{"formula": "PuK₂Cs₂O₆", "sg": "C2/m", "xc": "r2SCAN", "energy spacing of the two uppermost valence bands [eV]": 0.00}
{"formula": "RbNdSe4", "sg": "P4/nbm", "xc": "r2SCAN+rVV10", "Se–Se nearest-neighbor distance [Å]": 2.40, "Nd–Se nearest-neighbor distance [Å]": 3.06, "Rb–Se nearest-neighbor distance [Å]": 3.53}
{"formula": "Ga₃Ag₃La", "sg": "P2₁/m", "xc": "r2SCAN", "Ga–Ga nearest-neighbor distance [Å]": 2.57, "Ag–Ga nearest-neighbor distance [Å]": 2.60, "La–Ga nearest-neighbor distance [Å]": 3.26}
{"formula": "AmI₂·2H₂O", "sg": "C2/c", "xc": "r2SCAN", "formation energy per atom [eV per atom]": -1.26}
{"formula": "Co₂ScSb", "sg": "Fm3̄m", "xc": "r2SCAN + SOC", "spin part of the magnetisation [T]": 0.39}
{"formula": "In₃Pt₂Ti₂Sc", "sg": "Amm2", "xc": "r2SCAN", "DOS at the Fermi level [per eV per atom]": 0.47}
{"formula": "GaRu₃Ti₂", "sg": "P4/mmm", "xc": "r2SCAN", "average Bader charge of Ti [e]": 1.46, "average Bader charge of Ru [e]": -1.11, "average Bader charge of Ga [e]": 0.41}
{"formula": "AgRu₂MgY₄", "sg": "R3̄m", "xc": "r2SCAN", "average Bader charge of Y [e]": 1.44, "average Bader charge of Mg [e]": 1.04, "average Bader charge of Ru [e]": -2.76, "average Bader charge of Ag [e]": -1.30}